DFT results

| Formula | System | Functional | Remark | Result |
|---|---|---|---|---|
| α-cristobalite SiO2(101) at a single-silanol coverage of 4.9 groups/nm² | etch step (*O)3Si(SH) + HF(g) → (*O)3SiF + H2S(g) (HF replacing SH), simulation cell of 1.63 nm² | transition-state theory on rev-vdW-DF2//r2SCAN+rVV10 | r2SCAN+rVV10 missed its lab check on barriers | log10 of the forward rate per vacant site (s⁻¹) from the gas at a reactant partial pressure of 1 Torr and 25 °C -11.2; log10 of the forward rate per vacant site (s⁻¹) from the gas at a reactant partial pressure of 1 Torr and 250 °C -5.2; log10 of the forward rate per vacant site (s⁻¹) from the gas at a reactant partial pressure of 1 Torr and 600 °C -1.9; log₁₀ of the surface reaction rate constant k (s⁻¹) from the adsorbed state at 25 °C -9.1; log₁₀ of the surface reaction rate constant k (s⁻¹) from the adsorbed state at 250 °C 0.1; log₁₀ of the surface reaction rate constant k (s⁻¹) from the adsorbed state at 600 °C 5.0 |
| Si(111) surface with each topmost Si atom bonded to one H atom | etch step (*Si)SiI3 + H2O(g) → *SiH + SiI3(OH)(g) (H2O breaking the last Si-Si back bond), simulation cell of 1.15 nm² | transition-state theory on HSE06-D3(BJ)//r2SCAN+rVV10 with a ωB97M-V cluster correction | r2SCAN+rVV10 missed its lab check on barriers; a lower path may exist | log10 of the forward rate per vacant site (s⁻¹) from the gas at a reactant partial pressure of 1 Torr and 25 °C -28.6; log10 of the forward rate per vacant site (s⁻¹) from the gas at a reactant partial pressure of 1 Torr and 250 °C -15.4; log10 of the forward rate per vacant site (s⁻¹) from the gas at a reactant partial pressure of 1 Torr and 600 °C -8.2; log₁₀ of the surface reaction rate constant k (s⁻¹) from the adsorbed state at 25 °C -22.8; log₁₀ of the surface reaction rate constant k (s⁻¹) from the adsorbed state at 250 °C -8.7 |
| clean Si(001)-2×1, with its top layer of Ge | reaction SiH3CH3(g) → SiH2CH3* + H* (dissociative adsorption) at the two atoms of one dimer (bare Ge and bare Ge), 2.36 nm² cell | transition-state theory on RPBE//r2SCAN+rVV10 | r2SCAN+rVV10 missed its lab check on barriers | log10 of the rate in s⁻¹ per unoccupied site for gas-phase reactant at 1 Torr crossing the barrier at 400 °C -4.0; log10 of the rate in s⁻¹ per unoccupied site for gas-phase reactant at 1 Torr crossing the barrier at 600 °C -2.5; log10 of the rate in s⁻¹ per unoccupied site for gas-phase reactant at 1 Torr crossing the barrier at 800 °C -1.6; log10 of the rate in s⁻¹ per unoccupied site for gas-phase reactant at 1 Torr crossing the barrier at 1000 °C -0.9 |